{"compound": "In2Al2N3Sb", "space_group": "Pmm2, No. 25", "method": "GGA-PBEsol", "volume [Å³ per atom]": 17.4}